Hf<sub>2</sub>Sn (P6<sub>3</sub>/mmc) by HISS => mean atomic volume 21.2 Å3/atom
AlP3 (R-3m) by PET-MAD-S 1.6 (machine-learned potential) => ΔE<sub>f</sub> -0.26 eV per atom
Sr<sub>2</sub>SnSiGe (Pm) by r2SCAN => mass density 4.713 g cm⁻³, mean nearest-neighbor separation 2.843 Å, Ge–neighbour distance averaged over the 2 closest atoms 2.439 Å, Si–neighbour distance averaged over the 2 closest atoms 2.439 Å
Cd2Zn3S5 (I-4m2) by LMBJ => calculated smallest valence-to-conduction band gap at the same k-point 3.135 eV
TiTaSi<sub>2</sub> (P2/m) by r2SCAN => ΔE<sub>f</sub> -0.16 eV per atom
V<sub>2</sub>Cu<sub>3</sub>Pd<sub>3</sub> (C222) by r2SCAN (remark: not the ground state; doubtful: the cell and its end members may not have kept one structure) => mixing energy relative to VPd<sub>3</sub> and VCu<sub>3</sub> in the I4/mmm structure -74.54 meV/atom
Cd<sub>4</sub>SeTe<sub>3</sub> (I-42m) by PBEsol => mean atomic volume 32.6 Å3/atom
Ti3RhNi2 (P4/mmm) by HSE06 => elastic tensor component C<sub>44</sub> 3.97 GPa, VRH Poisson's ratio 0.440